Computed values

r²SCAN predicts that cubic InZr3(1 1 0) (No. 221) (terminated by half a plane of ZrIn over 2 Zr) has a WF of 3.92 eV. r²SCAN gives the (111) surface of GdPt4In (F-43m) (ending in half a plane of In over Pt) a WF of 4.12 eV. r²SCAN gives tetragonal Ga2Sc6CO(1 0 0) (No. 123) (terminated by Sc2Ga2 over Sc4CO) a WF of 3.21 eV. r²SCAN predicts that tetragonal Pt4Rh(1 2 1) (No. 87) (terminated by Pt4Rh over Pt4Rh) has a WF of 5.58 eV. r²SCAN predicts that the (001) surface of Cu3AsSe3S (Cm) (ending in half a plane of Se over 2 Cu) has a WF of 5.08 eV. r²SCAN gives hexagonal InPdHo(11-20) (No. 189) (terminated by 2 Ho over In) a WF of 3.55 eV. r²SCAN gives tetragonal Ga8CoY2(0 0 1) (No. 123) (terminated by 2 Ga over YGa) a WF of 4.33 eV. r²SCAN gives hexagonal Ga5AuSc3(0001) (No. 189) (terminated by 5 Ga over Sc3Au) a WF of 4.63 eV. r²SCAN gives trigonal CoFe5(11-20) (No. 164) (terminated by CoFe5 over CoFe5) a WF of 4.92 eV. r²SCAN predicts that orthorhombic In2PtSr(0 1 0) (No. 63) (terminated by Sr over 2 In) has a WF of 2.65 eV. r²SCAN gives the (01-12) surface of Ta6Fe7 (R-3m) (ending in half a plane of Fe over Ta, Fe and Ta2Fe2) a WF of 4.23 eV. r²SCAN+rVV10 predicts that monoclinic Bi2LaSrS6(0 0 1) (No. 14) (terminated by Bi (out of BiS) over S, S (out of BiS) and Sr) has a WF of 4.22 eV. r²SCAN predicts that tetragonal CuPdSc2(1 0 2) (No. 123) (terminated by CuPdSc2 over CuPdSc2) has a WF of 3.54 eV. r²SCAN predicts that tetragonal Sn3Sr5(1 1 2) (No. 140) (terminated by half a plane of Sr over Sr) has a WF of 2.25 eV. r²SCAN gives the (100) surface of URhGa5 (P4/mmm) (ending in URhGa2 over 3 Ga) a WF of 3.94 eV. r²SCAN predicts that cubic MoW3(1 0 0) (No. 225) (terminated by 2 W over WMo) has a WF of 4.07 eV. r²SCAN gives triclinic CuAg2YF8(0 1 1) (No. 2) (terminated by F over Cu) a WF of 6.90 eV. r²SCAN predicts that trigonal Ru2MgO6(0001) (No. 150) (terminated by 3 O (out of 9 O) over MgRu3, 9 O and Mg2Ru3) has a WF of 5.82 eV. r²SCAN gives the (011) surface of VRh2Zn (Pmmm) (ending in VZn over 2 Rh) a WF of 4.56 eV. r²SCAN gives cubic CoN(3 3 1) (No. 216) (terminated by half a plane of Co over half a plane of N and Co) a WF of 4.86 eV. r²SCAN+rVV10 predicts that tetragonal ScNdSb(1 0 3) (No. 139) (terminated by Sc over Sb) has a WF of 3.40 eV. r²SCAN predicts that cubic CuPd2Mg(1 1 1) (No. 225) (terminated by half a plane of Pd over Cu) has a WF of 4.62 eV. r²SCAN predicts that tetragonal Nb3As(0 0 1) (No. 86) (terminated by 2 Nb over NbAs) has a WF of 3.45 eV. r²SCAN predicts that tetragonal Zr4N3(0 0 1) (No. 139) (terminated by Zr2N over Zr) has a WF of 3.12 eV.